Simulation summary

Within HISS, a regular C-C bond with added S near the interface of SiO2 on the polar faces of 4H-SiC (model 4) (1.1 Å into the 4H-SiC from interface 1, the Si face, (0001), of 4H-SiC against SiO2) (remark: one site in one model; not checked against measurements) is found to have a S binding energy at fixed charge state q = -1 (free-atom reference, positive = bound) of 1.43 eV and a S binding energy at fixed charge state q = -2 (free-atom reference, positive = bound) of 1.58 eV. Within HSE06, N on O's site near the interface of SiO2 on Si3N4 (0.3 Å into the amorphous Si3N4 from interface 2, at a site bonded to 2 Si) (remark: one site in one model; the glass itself may hold the carrier; this method missed its lab check) is found to have a (+1/0) charge transition level above the VBM of amorphous Si3N4 of 0.48 eV, an EC − Et (+1/0, a-Si3N4) of 3.96 eV, a (+1/0) charge transition level above the VBM of amorphous SiO2 of 2.81 eV and an EC − Et (+1/0, a-SiO2) of 4.66 eV. Within G0W0@r2SCAN + r2SCAN relaxation energies, As in an interstitial position in ordered Ga0.75Al0.25P (P-43m) (atomically ordered alloy) (remark: a lower state may be missing; the guest may have taken a host atom's site; not converged with the cell's size; not checked against measurements) is found to have a (+/−) level relative to the valence band maximum of 1.48 eV. Within PBEsol, the band of the skeletal bend at Si bonded to three C and three W (mixed with the W-C stretch of CH3 bonded to Si and W; symmetric W-Si stretch of Si bonded to three C and three W; one mode per cell) at the reacting site after the step SiMe3(NMe2) → SiMe3* + NMe2* on pristine W(110) slab (A_cell = 1.1 nm²) (remark: not checked against measurements; the product may have lower forms) is found to have an out-of-plane IR intensity per cell of 3.2 km/mol. Within r2SCAN, S_{i} diffusion in VSi2 (P6_222) (on the way S takes a site of Si and pushes that atom out, at the highest saddle for diffusion within the (001) plane, S next to 2 V and 6 Si) is found to have a net Bader charge of sulfur of -1.71 e and a sulfur atomic volume V from Bader partitioning of 15.3 Å³. The band of the antisymmetric W-F stretch of F bonded to Mo and W (2 modes per cell) at the reacting site after the step WF5* → WF4* + F* (earlier: WF6 dissociates at its bond to F) on pristine Mo(110) slab (A_cell = 1.1 nm²) was studied in r2SCAN+rVV10 (remark: not checked against measurements; other bonds also changed, which the equation doesn't show; the product may have lower forms), where its out-of-plane IR intensity per cell equals 0.6 km/mol. Within HSE06, Hf-site Mg next to Hf-site Ti in monoclinic HfO2 (P2_1/c) (charge -1, spin 1/2, about C1 symmetry, nucleus: O with 3 Hf at 2.05 to 2.19 Å, 2.61 Å from the atom with the most spin) (remark: this charge is never the stable one) is found to have a ¹⁷O principal hyperfine coupling constant (smallest in magnitude) of -3.91 MHz, a ¹⁷O HFC principal value Aii (second largest in magnitude) of -4.36 MHz, a ¹⁷O principal hyperfine coupling constant (largest in magnitude) of -39.4 MHz and an A_iso^core(¹⁷O) of 9.82 MHz. Within HSE06, Cl on O's site next to La on Al's site in alpha-Al2O3 (R-3c) (charge 0, spin 1/2, about C1 symmetry, nucleus: Cl with 3 Al at 2.13 to 2.25 Å and 1 La at 2.61 Å, part of the defect, 2.61 Å from the atom with the most spin) (remark: this charge is never the stable one; the isotropic part lacks core polarization; in a test radical the isotropic part was over 25% off the all-electron value) is found to have a ³⁵Cl A-tensor eigenvalue with the smallest absolute value of -1.10 MHz, a ³⁵Cl HFC tensor principal component (intermediate in magnitude) of -1.93 MHz and a ³⁵Cl A-tensor eigenvalue with the largest absolute value of -3.43 MHz. The band of the O-H stretch of OH bonded to Hf (one mode per cell) at the reacting site after the step O-HfI3* + H2O → O-HfI2(OH)* + HI (earlier: HfI4 binds at O-H and loses I as HI) on (101)-oriented alpha-cristobalite SiO2 with 4.9 Q3 Si-OH surface sites per nm² (A_cell = 1.6 nm²) was studied in PBEsol (remark: not checked against measurements; the product may have lower forms), where its out-of-plane IR intensity per cell equals 14 km/mol. Within r2SCAN with a full core hole, an O atom (neighbours Ga at 1.86 Å (which has 4 O), Ga at 1.90 Å (5 O), Ga at 2.04 Å (5 O); 3.81 Å from the defect) at an O vacancy (charge 0; the missing O was bonded to 3 Ga; nearest metals Ga at 1.4 Å, Ga at 1.6 Å, Ga at 2.3 Å, Zn at 3.2 Å and Ga at 3.3 Å) in amorphous GaZnO_x (Ga/Zn = 2/1) (smeared by 1 eV, energy axis anchored to the peak position measured for ZnO) (remark: not checked against measurements; a learned potential made the glass) is found to have a σ_peak (O K-edge absorption, 1st of 3 peaks) of 1.13 Mb, a cross section at the 2nd of 3 maxima in the O K-edge NEXAFS of 0.69 Mb and an O K-edge NEXAFS cross section at the 3rd of 3 maxima of 0.37 Mb. The reaction Zr* + 4 F* + 2 Ga(NMe2)3(g) → Zr vacancy + ZrF2(NMe2)2(g) + 2 GaF(NMe2)2(g) at a top Zr atom (originally bonded to 6 F) on a-ZrF4 (A = 1.39 nm² per surface cell) was studied in r2SCAN+rVV10 (remark: this method missed its lab check on which materials etch; one site of one small amorphous model), where its overall energy of reaction per atom etched equals 3.82 eV. Within r2SCAN-D4/SMD//B3LYP-D4, the aqueous cleavage of the Ge-N bond of Ge(OH)3-NHGeH3 (a cluster model of germanium oxynitride) by water (model with 3 extra explicit waters, reacting associatively in pure water) (remark: this method missed its lab check) is found to have a Gibbs free energy barrier at 25 °C (largest rise from the reactants or any preceding minimum) of 34.1 kJ mol⁻¹ and a log10 of the Eyring rate constant per bond (s⁻¹) in pure water at 25 °C of 6.8. The ligand transfer F* + HBr → Br* + HF, which hands Br to a top Sc atom (originally bonded to 5 F) on five-coordinate site of ScF3(100) (A = 1.62 nm² per surface cell) was studied in r2SCAN+rVV10 (remark: this method missed its lab check on barriers; a higher saddle may lie on the way; a lower path may exist; the saddle covers only a later part of the step; the saddle may be that of another motion), where its Ea from the initial state of the path equals 0.68 eV and its transition-state energy relative to the separated reactants equals -0.33 eV. The O atom (of those within 4 Å) whose 1s level changes most at an O vacancy (charge 0) in a-Ga2O3 was studied in r2SCAN ΔSCF (remark: not checked against measurements; a learned potential made the glass; some sites include a lasting rearrangement of the glass), where its O 1s ⟨ΔEb⟩ over 33 sites (zero at the mean O binding energy of the film without defects) equals 0.05 eV, its XPS binding-energy shift of O 1s from the oxygen average in the defect-free film (lowest value among 33 sites) equals -0.90 eV, its O 1s BE shift vs. the defect-free film's O mean (highest of 33 sites) equals 0.74 eV, its site-to-site variation (1σ) in the O 1s core-level shift across 33 sites equals 0.50 eV and its avg. ΔBE(O 1s) (28 sites bonded to 3 Ga, vs. mean O BE of the defect-free film) equals 0.07 eV. Within rev-vdW-DF2 on r2SCAN+rVV10 geometries, one Ar atom on free-standing monolayer 1H-MoS2 with two S vacancies, one in each face and as close as they can be (remark: r2SCAN+rVV10 missed its lab check on the few such cases measured; bonds of the sheet break open; new bonds form within the sheet; partly strain, at r2SCAN+rVV10's lattice constant) is found to have an ETS − E_sheet − E_gas for permeation of 6.16 eV and an energy barrier Eb for crossing the membrane from the physisorption well of 6.29 eV. The ligand transfer F* + BBr3 → Br* + BFBr2, which hands Br to a top Zn atom (originally bonded to 5 F) on ZnF2(110) (1.65 nm² cell) was studied in RPBE//r2SCAN+rVV10 (remark: not checked against measurements; the product has a lower form), where its reaction energy from the deepest bound state found to the separated products equals 0.14 eV. The etch step (*N)2(*NH)GeF + HF(g) + H2O(g) → (*N)2GeF2···*NH2 + H2O(g) (HF adding across the Ge-N back bond (to *NH), with H2O as the proton's relay; Ge in place of the reacting Si atom) on β-phase Si3N4 (0001) surface functionalized with NH2 at 6.0 groups/nm² and NH at 6.0 groups/nm² (1.50 nm² slab model) was studied in HSE06-D3(BJ)//r2SCAN+rVV10 with a ωB97M-V cluster correction (remark: r2SCAN+rVV10 missed its lab check on barriers; a proton is already shared or passed in the adsorbed state), where its energy barrier from the adsorbed reactants to the transition state equals 1.29 eV and its ΔE_overall (maximum of later-state minus earlier-state energy, incl. desorption) equals 1.29 eV. Within PBEsol ΔSCF on r2SCAN geometries, Zn-site Sn in sphalerite ZnSe (charge 0, atom: Zn with 4 Se at 2.44 to 2.46 Å, 4.1 Å from the defect) (remark: such values missed their lab check, which had only other elements) is found to have a Zn 2p core-level shift relative to the perfect crystal of 0.01 eV. Within r2SCAN, an H atom (of a hydroxyl; nearest O at 0.976 and 1.94 Å; its O has Ga at 1.96 Å (which has 5 O), Zn at 2.00 Å (4 O)) at interstitial H (charge +1; as a hydroxyl; nearest metals Ga at 2.4 Å, Zn at 2.6 Å, Zn at 2.6 Å, Ga at 2.8 Å and Zn at 3.1 Å) in a-In–Ga–Zn–O with cation ratio In:Ga:Zn = 1:3:6 (remark: such values missed their lab check, which had only other elements; a learned potential made the glass) is found to have a nuclear quadrupole coupling constant C_Q of ²H of 0.264 MHz and an asymmetry ηQ of the quadrupole coupling tensor of 0.03. One impact of a neutral 15 eV Ar atom on clean (100) surface of Si0.5Ge0.5 with a p(2×2) arrangement of buckled dimers (θi = 0°, aim point 0.1 Å off the centre of the largest gap between the top atoms, impact parameters 0.51 Å to Ge (2.9 Å below the top) and 1.52 Å to Ge (4.3 Å below the top), T = 0 K, at the instant of maximum force on the projectile) was studied in RPBE on r2SCAN geometries (remark: not checked against measurements; one trajectory, not a mean), where its potential energy U, with U = 0 for the slab at rest and the projectile infinitely far away equals 10.58 eV. Within r2SCAN+rVV10, the reaction Si-O + HCl → Si-Cl + H-O of one molecule with one Si-O bond in amorphous SiOCN with 11% H (modelled as Si40O40N18C10H14) (at one 1.6 Å bond picked as typical, with the attacked Si bonded to 4 O, and the leaving O to 2 Si at an angle of 142° to the bond) (remark: this method missed its lab check on reaction energies; the glass is a bond-switching model; the attacked bond doesn't fully break) is found to have an energy of reaction from the separated gas molecule and glass, negative when energetically favored of 1.53 eV. Within RPBE//rev-vdW-DF2, SiH2Cl2* on Ni/Si-terminated NiSi(111) bearing 1.3 pre-adsorbed N,N′-diisopropylacetamidinate (iPr-amd) ligands per nm² (1.54 nm² cell, iPr-amd: N,N'-diisopropylacetamidinate) (remark: the same calculation in rev-vdW-DF2 missed its lab check on clean surfaces) is found to have an Ead (negative = bound) of 0.31 eV. A C atom (bonded to H and 2 C; one of 3 alike) of adsorbed InCp (with a ligand detached from its metal) on clean a-InGaZnO4 slab (0.86 nm⁻² coverage) was studied in HSE06 ΔSCF on r2SCAN+rVV10 geometries (remark: not checked against measurements; one small patch, and a learned potential made the glass; partly dissociated, with a bond stretched by over 18%), where its core-level C 1s binding-energy shift (relative to C bonded to H, 2 C and In in gaseous InCp) equals 0.00 eV. the gas-phase ligand exchange Mo(CH2CHCH2)Cp(CO)2 + SiH2Cl2 → MoHCp(CO)2 + SiHCl2CH2CHCH2 was studied in transition-state theory with Eckart tunneling on r2SCAN-D4//ωB97X-D3(BJ) (remark: not checked against measurements; part of the path wasn't followed, so the barrier may be higher), where its log10 rate constant (cm3 molecule-1 s-1, 100 °C, high-P limit) equals -36.0, its log10 rate constant (cm3 molecule-1 s-1, 200 °C, high-P limit) equals -31.7, its log10 rate constant (cm3 molecule-1 s-1, 300 °C, high-P limit) equals -28.9 and its log10 rate constant (cm3 molecule-1 s-1, 400 °C, high-P limit) equals -26.8. the reaction RhCp(CO)* → Rh(Cp)* + CO* on Rh(100) was studied in harmonic transition-state theory on rev-vdW-DF2 (remark: this method missed its lab check on barriers), where its 300 °C reverse rate constant per site at unit coverages, log10(k/s⁻¹) equals 11.5. A Ga atom (neighbours O at 1.84, 1.88, 1.88, 2.00 and 2.08 Å; nearest metal Zn at 2.98 Å) in a-In–Ga–Zn–O with cation ratio In:Ga:Zn = 5:1:6 (quenched structure 5, no defects) was studied in r2SCAN (remark: not checked against measurements; a learned potential made the glass), where its initial-state Ga 1s binding energy relative to the average for gallium in the defect-free film equals -0.33 eV. Within r2SCAN+rVV10 on r2SCAN geometries, an Ir atom inserted into amorphous Zn2SiO4 (mean over the most stable site of each cell) (remark: not checked against measurements; a learned potential made the glass) is found to have a (3+/2+) level relative to the valence band maximum of 0.78 eV, a (2+/+) level relative to the valence band maximum of 1.39 eV and a (+/−) level relative to the valence band maximum of 2.36 eV. Within r2SCAN+rVV10, Ru/H/Si(100)-(2×1) (single Ru adatom, one H per dimer atom) (surface reactions not excluded) (remark: this method missed its lab check; an atom lies within the surface; it reacts with the surface, and a lower structure may well be missing) is found to have an adsorption energy relative to the isolated gas-phase atom (positive = exothermic) of 5.01 eV. adsorbed HCHO on Ir(111) with preadsorbed PF3 at 2.9 per nm² (lateral cell area: 1.03 nm²) was studied in r2SCAN+rVV10//rev-vdW-DF2 (remark: the same calculation in rev-vdW-DF2 missed its lab check on clean surfaces), where its Ead (negative = bound) equals -1.30 eV. Within LDA, rock salt AlN with In on 4.17% of the cation sites and La on 4.17% of the cation sites (stress-free, one quasi-random Al44In2La2N48 cell) (remark: the same calculation in r2SCAN+rVV10 missed its lab check) is found to have an energy difference from the wurtzite phase, E − E_wurtzite of 333.6 meV per formula unit. the aqueous cleavage of the Si-O bond of Si(NH2)2(OH)-OSiH3 (a cluster model of silicon oxynitride) by HO2⁻ (keeping its O-O bond) (3 further explicit waters, etchant at 1 mol/L, associative path) was studied in ωB97M-V/SMD//B3LYP-D4 (remark: this method missed its lab check; probably overstates the barrier, as another protonated group would leave first), where its gas-phase electronic energy component of the Gibbs free energy of activation at 25 °C equals 15.4 kJ mol⁻¹, its implicit-solvent correction to the activation free energy at 25 °C equals 49.7 kJ mol⁻¹, its zero-point vibrational energy (ZPVE) contribution to the Gibbs energy of activation at 25 °C equals -5.5 kJ mol⁻¹, its ΔH‡_thermal (25 °C, excl. ZPE) equals -1.1 kJ mol⁻¹ and its −TΔS‡ at 25 °C equals 1.5 kJ mol⁻¹. antipolar orthorhombic (Pbca) ZrO2 with Gd on 12.5% of the cation sites and F on 6.25% of the anion sites (stress-free, one quasi-random Zr28Gd4O60F4 cell) was studied in PBEsol (remark: not checked against measurements), where its total energy difference with respect to the polar Pca2_1 polymorph equals -8.2 meV per formula unit.